Computed values

* gas-phase dissociative ionization e⁻ + ZnMe2(NMe3) → ZnMe(NMe3) + CH3⁺ + 2 e⁻: PBE0-D3(BJ)//ωB97X-D3(BJ) (remark: not checked against measurements) thermochemical threshold at 0 K 13.05 eV
* third intermediate in the aqueous cleavage of the Si-N bond of Si(NHSiH3)(NH2)2-NH2 (a cluster model of silicon nitride) by HF with H3O⁺, 3 further explicit waters, etchant at 1 mol/L, its parts already together, associative path; at this point: adduct: ωB97M-V/SMD//B3LYP-D4 Si-N WBO (bond to leaving group) 0.55, IAO net charge q(Si) of the central atom 1.76 e, IAO charge q(N) of the leaving atom -0.81 e, new-bond Si–O Wiberg index 0.79
* amorphous InGaZnO$_4$ generated with a cooling rate of 3 K/ps, In atom (bonded to 6 O; 3.51 Å from the defect) at an O vacancy (charge +2; the missing O was bonded to 1 In, 1 Ga and 2 Zn; nearest metals Zn at 2.2 Å, In at 2.5 Å, Ga at 2.7 Å, Zn at 3.0 Å and In at 3.5 Å): r²SCAN (remark: not checked against measurements; a learned potential made the glass; includes a lasting rearrangement of the glass; without the cell's charged background, about 0.2 eV higher per unit of positive charge; with the core hole its sign may differ) In 1s binding energy shift without final-state effects, relative to the In average in the defect-free film -0.39 eV, initial-state In 1s core-level binding energy shift relative to the same atom in the defect-free structure 0.00 eV
* H$_3$PO$_4$-induced Si–O bond scission in Si(OSiH$_3$)(CH$_3$)$_2$–OSiH$_3$ (low-k OSG cluster model) in water, 3 further explicit waters, etchant at 1 mol/L, direct path with no adduct: ωB97M-V/C-PCM//B3LYP-D4 (remark: this method missed its lab check; the change with temperature is unreliable) log10 of the per-bond transition state theory rate in s⁻¹ at 80 °C in 1 M etchant -3.6, log10 of the per-bond transition state theory rate in s⁻¹ at 160 °C in 1 M etchant -2.6
* water molecule taken up intact or as two OH groups by an amorphous oxide of indium, gallium and zinc in the atomic ratio 1:3:2, Fermi level at the conduction band minimum, against water vapour: DD-PBE0 (remark: a learned potential made the glass; not checked against measurements, and a related check on crystals missed; without dispersion) standard deviation over sites beside voids of the formation energy (charge 0, as two hydroxyls) 0.29 eV, standard deviation over sites beside voids of the formation energy (charge 0, as a whole molecule) 0.20 eV
* cobalt (Co) (#194), unsupported Ø 0.58 nm nanowire with [0001] axial orientation, made, 10 atoms per repeat: RPBE on rescaled PBEsol geometries (remark: a lower magnetic state may have been missed) maximum atomic magnetic moment 1.96 Bohr magnetons, lowest site magnetic moment (largest moment taken as positive) 1.82 Bohr magnetons, net magnetic moment per 10-atom cell (sum of atomic moments) 19.00 Bohr magnetons
* gas-phase ion-pair formation e⁻ + SnMe3(dmae) → SnMe3⁻ + dmae⁺ (rearranged) + e⁻, dmae: 2-dimethylaminoethoxo: ωB97M-V//ωB97X-D3(BJ) (remark: not checked against measurements) thermochemical threshold at 0 K 6.91 eV
* the gas-phase dissociative ionization e⁻ + NH2 → NH⁺ + H + 2 e⁻: r2SCAN-D4//ωB97X-D3(BJ) (remark: not checked against measurements; a ground state's spin is unsure) thermochemical threshold at 0 K 17.59 eV
* gas-phase reaction CHCl3 → CHCl2 + Cl: a collision-limit estimate on ωB97M-V//PBE0-D3(BJ) (remark: not checked against measurements) upper limit of log10 k∞ (k∞ in s⁻¹) at 200 °C -16.8, upper limit of log10 k∞ (k∞ in s⁻¹) at 300 °C -10.8, upper limit of log10 k∞ (k∞ in s⁻¹) at 400 °C -6.6
* gas-phase dissociative ionization e⁻ + GaCl3(SMe2) → GaCl2(SMe2) + Cl⁺ + 2 e⁻: r2SCAN-D4//ωB97X-D3(BJ) (remark: not checked against measurements) thermochemical threshold at 0 K 17.36 eV
* ZrCl$_4$(ads) on a-SiO$_2$, OH site density 4.1 /nm², coverage 0.69 per nm², intact: r2SCAN+rVV10 (remark: distant slab atoms move, so it may depend on the cell's size; one small patch, and a learned potential made the glass; the surface is metastable, as it has a lower form) E$_{def}$,surf 0.54 eV, adsorbate deformation energy 0.92 eV, interaction energy of the deformed adsorbate and surface -2.74 eV, change in nonlocal dispersion energy on adsorption -0.44 eV, change in zero-point energy upon adsorption 0.02 eV, top harmonic vibrational wavenumber of the adsorbate 400 1/cm
* the gas-phase dissociative electron attachment e⁻ + SnCl(NH2) → SnCl + NH2⁻: CCSD(T)//ωB97X-D3(BJ) (remark: not checked against measurements) thermochemical threshold at 0 K 2.56 eV
* w-Al$_{0.75}$Sc$_{0.25}$N:La with La at 8.33% of cation sites, (0001) film at +1% biaxial strain, one quasi-random Al32Sc12La4N48 cell: r2SCAN+rVV10 (remark: not checked against measurements) static dielectric constant in the c-plane, strain-clamped 10.95, static dielectric constant along c at fixed strain 15.27
* AlN(0001) with its topmost Al atoms 75% NH$_2$-capped and 25% NH$_3$-capped, following MoOCl$_4$ chemisorption via N-H* + MoOCl$_4$ → N-MoOCl$_3$* + HCl, reaction MoOCl3* + H2 → MoHOCl2* + HCl, 1.00 nm² cell, gas at 10 Pa: transition-state theory on ωB97M-V//r2SCAN+rVV10 (remark: not checked against measurements; the polar slab has an unscreened field; the precursor's own reaction is doubtful; the reference surface relaxed to a lower form) base-10 logarithm of the per-site net rate in s⁻¹ at 150 °C, assuming no competing reactions -11.1, base-10 logarithm of the per-site net rate in s⁻¹ at 250 °C, assuming no competing reactions -8.5, base-10 logarithm of the per-site net rate in s⁻¹ at 350 °C, assuming no competing reactions -6.7, base-10 logarithm of the per-site net rate in s⁻¹ at 450 °C, assuming no competing reactions -5.4
* non-polar orthorhombic (Pbcn) HfO2 with Al on 3.12% of the cation sites and F on 1.56% of the anion sites, stress-free, one quasi-random Hf31AlO63F cell: r²SCAN (remark: not checked against measurements) shortest edge length of the pseudo-cubic unit cell 4.895 Å, intermediate pseudocubic lattice parameter 5.206 Å, longest cell edge in the pseudocubic setting 5.724 Å
* amorphous GaZnO_x (Ga/Zn = 5/1), hydroxyl's O at interstitial H (charge -1; with two electrons trapped on metals): LAK on r2SCAN geometries (remark: such values missed their lab check; a learned potential made the glass; some sites may ionize in a larger cell; some sites include a lasting rearrangement of the glass; most sites are probably less stable than at charge +1) average magnitude of C_Q = e²qQ/h for ¹⁷O across 8 sites 7.12 MHz, ¹⁷O NMR quadrupolar coupling magnitude abs(C_Q), lowest of 8 sites 6.55 MHz, maximum absolute nuclear quadrupole coupling constant C_Q of oxygen-17 among 8 sites 7.76 MHz, spread (1 s.d.) in the absolute value of the nuclear quadrupole coupling constant C_Q of ¹⁷O among 8 sites 0.46 MHz, size of the quadrupole coupling C_Q of ¹⁷O (mean over the 4 sites where it's bonded to 2 Ga) 6.95 MHz, mean magnitude of the ¹⁷O quadrupolar coupling constant C_Q over the 3 sites coordinated by 1 Ga and 1 Zn 7.34 MHz
* reaction Ru(C6H6)(tmm)* → Ru(cyclo[CCHCHCHCHCH])(tmm)* + H* on Ru(0001), tmm: trimethylenemethane: optB88-vdW//rev-vdW-DF2 (remark: the same calculation in rev-vdW-DF2 missed its lab check) activation energy from the adsorbed reactant 0.78 eV, transition-state energy relative to the gas-phase reactant -0.86 eV
* heavily doped SiGe (F-43m) with 3.12% substitution of Si by In ([In] = 7.3×10²⁰ cm⁻³), ordered alloy, periodic array of neutral dopants, at the undoped r2SCAN lattice, no spin-orbit coupling: LAK on r2SCAN geometries (remark: not checked against measurements) shift of the lowest VBM sublevel (doped − undoped) -0.728 eV, SW of the lowest VBM sublevel 12 %, doping-induced shift of the second-lowest sublevel of the split valence band edge 0.190 eV, weight of the second-lowest split VBM level in the spectral function 86 %
* the gas-phase oxidative addition PtCl2(CO)2 + SiH4 → PtH(SiH3)Cl2(CO)2: r2SCAN-D4//ωB97X-D3(BJ) (remark: the same calculation in ωB97M-V missed its lab check on activation energies) Δ‡H at 298 K (singlet PES, referenced to separated reactants) 95.1 kJ/mol
* Ge–H oxidation in Ge(SiH$_3$)$_3$–H (SiGe cluster model) by H$_2$O$_2$(aq), 3 further explicit waters, etchant at 1 mol/L, one-step oxidation: ωB97M-V/C-PCM//B3LYP-D4 (remark: this method missed its lab check; the change with temperature is unreliable; B3LYP-D4 and ωB97M-V disagree, so the saddle may be misplaced; probably too high, as this functional overestimates saddles with a long O-O bond; ωB97M-V's barriers for Ge and SiGe are far above those from measured etch rates) log10 of the per-bond transition state theory rate in s⁻¹ at 80 °C in 1 M etchant -13.2
* reaction Rh(cyclo[CH2CH2CHCHCH2CHCHCH])(EtCp)* → Rh(EtCp)* + cyclo[CH2CH2CHCHCH2CHCHCH]* on Rh(111): harmonic transition-state theory on RPBE//rev-vdW-DF2 (remark: DFT didn't follow the whole path) log10 of the forward rate constant in s⁻¹ at 200 °C 0.1, log10 of the forward rate constant in s⁻¹ at 300 °C 2.3, log10 of the forward rate constant in s⁻¹ at 400 °C 3.9, log₁₀(k_−1/s⁻¹), reverse step, per site with θ = 1 for each reacting adsorbate, T = 300 °C -5.5
* gas-phase dissociative ionization e⁻ + SiCl(NMe2)3 → Si(NMe2)3⁺ + Cl + 2 e⁻: PBE0-D3(BJ)//ωB97X-D3(BJ) (remark: not checked against measurements) thermochemical threshold at 0 K 9.97 eV
* neutral He atom interacting with a neutral Y atom in vacuum, lowest electronic state found, classical scattering by the repulsive part of the potential, by centre-of-mass energy: scalar-relativistic LDA (remark: not checked against measurements) diffusion cross-section Q⁽¹⁾ at E = 100 eV 1.66 Å², diffusion cross-section Q⁽¹⁾ at E = 300 eV 0.810 Å², diffusion cross-section Q⁽¹⁾ at E = 1000 eV 0.306 Å², diffusion cross-section Q⁽¹⁾ at E = 3000 eV 0.105 Å²
* bond scission of adsorbed CHC that gives C2* and H* on nickel (111): rev-vdW-DF2 (remark: not checked against measurements) reaction energy for separately adsorbed reactants and products 0.51 eV